First-principles data

NaBaBi (P4/nmm, #129) / PET-OMat-S (machine-learned potential) (remark: without LO-TO splitting) / maximum zone-center phonon frequency (no LO-TO splitting) 162 1/cm